crystal & symmetry & system & theory & remark & work function [eV] & experiment \\
\hline
scandium trialuminide & - & (132) surface, L12 structure, unreconstructed, vicinal to (111), lowest-energy edge termination in PBEsol at midway chemical potentials, whose least coordinated atom is Sc with 6 neighbours, with 0.33 more Sc atoms per period than the crystal and its terraces would have & RPBE on rescaled PBEsol geometries & not checked against measurements & 3.4 & - \\
W(110) with Cu in a quarter of its top layer & - & - & r2SCAN+rVV10 & the added element's arrangement is assumed & 4.8 & - \\
orthorhombic titanium monosilicide & Pnma, no. 62 & (110) surface, outer planes as cut: Si/Si/Ti/Ti at depths of 0.0/0.3/0.7/1.2 Å, axes: 6.5 × 3.6 × 5.0 Å & optB88-vdW//rev-vdW-DF2 & not checked against measurements & 5.1 & - \\
Cu(110) under 3% of biaxial tension & - & - & RPBE & - & 4.2 & - \\
Rh(111) with 25% of its top-layer atoms replaced by Ir & - & - & r2SCAN+rVV10 & the slab's magnetism may be an artefact; the added element's arrangement is assumed & 5.3 & - \\
hexagonal tantalum(III) nitride & P-6m2, no. 187 & (11-20) surface, WC-type structure, 16.1 Å slab, with a stepped cut in a cell of 2.88 × 10.17 Å & r2SCAN & r2SCAN probably overstates the clean faces' magnetism & 4.2 & TaN (phase not stated): work function = 4.3 eV (film, approximate, gate metal) \\
Au(111) under 3% of biaxial compression & - & - & RPBE & - & 5.1 & - \\
orthorhombic scandium monosilicide & Cmcm, no. 63 & (010) surface, outer planes as cut: Si/Si/Sc/Sc at depths of 0.0/1.6/2.2/4.4 Å, axes: 4.0 × 9.9 × 3.7 Å & optB88-vdW//rev-vdW-DF2 & not checked against measurements & 5.6 & - \\
orthorhombic titanium disilicide & Fddd, no. 70 & (110) surface, outer planes as cut: Si2/Si2/Ti2/Si2 at depths of 0.0/0.7/1.4/2.1 Å, axes: 4.8 × 8.3 × 8.5 Å & r2SCAN+rVV10//rev-vdW-DF2 & not checked against measurements & 4.5 & TiSi2 (Fddd): work function = 3.95 eV \\
tetragonal pentamolybdenum trisilicide & I4/mcm, no. 140 & (101) surface, outer planes as cut: Mo/MoSi/Mo/Si at depths of 0.0/0.1/0.2/0.5 Å, axes: 9.7 × 9.7 × 4.9 Å & optB88-vdW//rev-vdW-DF2 & not checked against measurements & 4.4 & - \\
cubic iridium & Fm-3m, no. 225 & (132) surface, miscut from (111), without reconstruction & PBEsol & not checked against measurements & 5.2 & Ir (fcc (A1), Fm-3m): work function = 5.4 eV \\
cubic ruthenium monoaluminide & Pm-3m, no. 221 & (3 3 -1)-oriented surface, miscut from (110), not reconstructed, energetically preferred edge in PBEsol at the middle of the chemical potential range, most undercoordinated atom aluminum with 7 neighbors, 0.5 Al atoms per period above the bulk-plus-terrace count & RPBE on rescaled PBEsol geometries & not checked against measurements & 4.5 & - \\
cubic nickel monoaluminide & Pm-3m, no. 221 & (3 -1 1)-oriented surface, unreconstructed, vicinal to Al-ended (100), third lowest-energy edge termination in PBEsol at midway chemical potentials, whose least coordinated atom is Al with 4 neighbours, with 1 more Al atom per period than the crystal and its terraces would have & RPBE on rescaled PBEsol geometries & not checked against measurements & 4.3 & - \\
hexagonal pentatitanium trisilicide & P6_3/mcm, no. 193 & (10-10) surface, outer planes as cut: Si2/Si2/Ti2/Ti2 at depths of 0.0/1.4/1.8/2.3 Å & rev-vdW-DF2 & not checked against measurements & 5.2 & Ti5Si3 (P63/mcm): work function = 3.71 eV \\
bare Ta(110) & - & - & r2SCAN+rVV10 & - & 5.0 & - \\
tetragonal titanium trialuminide & I4/mmm, no. 139 & (110) surface, outer planes as cut: Al2/AlTi/Al2/AlTi at depths of 0.0/1.4/2.7/4.1 Å, axes: 3.8 × 3.8 × 8.6 Å & optB88-vdW//rev-vdW-DF2 & not checked against measurements & 4.3 & - \\